{"formula": "LiScS2", "sg": "R-3m, no. 166", "xc": "r2SCAN+rVV10", "density [g/cm³]": 2.72, "energy above competing phases [meV/atom]": -90, "cohesive energy [eV/atom]": 5.04}